Simulation summary

HSE06 ΔSCF on r2SCAN geometries gives a defect pair of aluminum on a lattice site and arsenic on a lattice site in Ge (at the measured lattice, charge 0, atom: As with 1 Al at 2.48 Å and 3 Ge at 2.48 Å, part of the defect) (remark: such values missed their lab check; one k-point can split like atoms by about 0.3 eV) an As 3d BE shift referenced to the arsenic-on-germanium defect with charge +1 of -0.49 eV. HSE06 ΔSCF on r2SCAN geometries predicts that a tin-for-gallium substitution in GaAs (charge +1, atom: As with 3 Ga at 2.47 Å and 1 Sn at 2.60 Å, 2.6 Å from the defect) (remark: such values missed their lab check; one k-point can split like atoms by about 0.3 eV) has a change in arsenic 3d binding energy from its perfect-crystal value of 0.48 eV. r2SCAN ΔSCF gives a defect pair of arsenic on a lattice site and zinc on a lattice site in Si (charge -1, atom: As with 3 Si at 2.39 Å and 1 Zn at 2.46 Å, part of the defect) (remark: such values missed their lab check; one k-point can split like atoms by about 0.3 eV) an As 3d BE shift referenced to the arsenic-on-silicon defect with charge +1 of -1.19 eV, an As 3d initial-state CLS vs. As_Si (q = +1) of -1.23 eV and a core-hole screening contribution to the As 3d binding-energy shift with respect to substitutional As_Si with charge +1 of 0.04 eV. PBEsol ΔSCF on HSE06 geometries gives an As atom (bonded to 1 H at 1.51 Å, 1 Al at 2.44 Å, 1 Ga at 2.53 Å and 1 In at 2.65 Å; bonded to the added H; 1.4 Å into the In0.5Ga0.5As from the interface) at a regular As-As bond with added H (charge +1; 1.4 Å into the In0.5Ga0.5As from the interface) in a stack of Al2O3 on In0.5Ga0.5As(001) with As termination (remark: atoms' shifts narrowly missed their lab check; one small model of the interface; the alloy is an ordered stand-in) a ΔBE(As 3d) vs. the interior average of defect-free In0.5Ga0.5As of 0.46 eV, an initial-state (IS) core-level shift ΔEIS of As 3d, with the mean binding energy inside the defect-free In0.5Ga0.5As taken as zero of 0.11 eV and a final-state contribution to the As 3d binding-energy shift relative to the mean line inside defect-free In0.5Ga0.5As of 0.35 eV.